DFT results

RuPt8 [I4/mmm], (110) surface plane, 11.7-Å-thick slab
functional: HISS
electron work function: 5.80 eV

Ni4S [P-42_1c], (001) surface plane, 5.0-Å-thick slab
functional: MS1
electron work function: 5.00 eV

LaPt2Zn4 [P4_2/mnm], (001) surface plane, 10.5-Å-thick slab
functional: DFT (r2SCAN)
electron work function: 3.97 eV

Ta2WC3 [I4/mmm], (001) surface plane, 6.6-Å-thick slab
functional: DFT (PBEsol)
electron work function: 3.73 eV

ScAlGe, film, in (100) orientation,, film thickness ~8 Å, plane indexed on the ordered lattice, Tl replacing the outermost Al atoms
functional: SCAN+rVV10
electron work function: 3.27 eV

YScIr [Pnma], (001) surface plane, 12.8-Å-thick slab
functional: hybrid DFT (HSE06)
electron work function: 2.95 eV

Mn3Co [P6_3/mmc], (0001) surface plane, 7.8-Å-thick slab
functional: DFT (LDA)
electron work function: 5.31 eV

CrCo3, film, in (0001) orientation,, roughly 8 angstroms thick
functional: DFT (PBEsol)
remark: doubtful
electron work function: 5.17 eV

Ca3Sn [P6_3/mmc], (10-11) surface plane, 8.2-Å-thick slab
functional: r2SCAN+SOC
electron work function: 3.09 eV

VCr [Fd-3m], (111) surface, 10.0 Å film
functional: MS-B86bl
electron work function: 3.96 eV

Ti6C3O2 [C2/m], (110) surface plane, 8.7-Å-thick slab
functional: TM
electron work function: 3.35 eV

BaMg5Ga2 [Immm], (010) surface, 12.2 Å film
functional: optB88-vdW
electron work function: 3.41 eV

WC-type hafnium monosulfide, (11-20) surface plane, 10.1-Å-thick slab
functional: TASK
electron work function: 2.91 eV

Fe5WSi4, film, in (110) orientation,, film thickness ~8 Å, plane indexed on the ordered lattice, Os replacing the outermost Fe atoms
functional: hybrid DFT (HSE06)
electron work function: 4.96 eV

Si2Te, neutral Va_{Si} (next to 2 Si and 2 Te) in a sheet, 24-site supercell
functional: vdW-DF3-opt2
remark: doubtful
electron work function: 4.30 eV

YRuSn2, film, in (001) orientation,, ≈11-Å-thick layer, indices in the ordered crystal's lattice basis
functional: DFT (PBEsol)
electron work function: 4.08 eV

AuAgIn [I4mm], (110) surface, 12.6 Å film
functional: r2SCAN+SOC
electron work function: 4.51 eV

MgYPt2 [Fm-3m], (110) surface, 7.0 Å film
functional: DFT (r2SCAN)
remark: doubtful
electron work function: 3.68 eV

UFe2CSi [Cmcm], (100) surface plane, 7.3-Å-thick slab
functional: DFT (LDA)
electron work function: 4.60 eV

Ti5ZnSb2 [I4/mcm], (100) surface plane, 10.4-Å-thick slab
functional: hybrid DFT (HSE06)
electron work function: 4.24 eV

Y2HfGa2, (100) film, about 14 Å thick (on the ordered crystal's own axes), with In for the outermost Ga
functional: DFT (PBEsol)
electron work function: 3.54 eV

CaPd2Zn2 [I4/mmm], (100) surface, 4.1 Å film
functional: DFT (PBEsol)
electron work function: 3.93 eV

PdPtGe [I-4m2], (100) surface plane, 9.9-Å-thick slab
functional: r2SCAN+SOC
electron work function: 4.94 eV

Co3PtNi2, film, in (100) orientation,, film thickness ~11 Å, plane indexed on the ordered lattice, Pd replacing the outermost Ni atoms
functional: HISS
remark: doubtful: the k-mesh, or the interpolation on it, may be too coarse
electron work function: 4.26 eV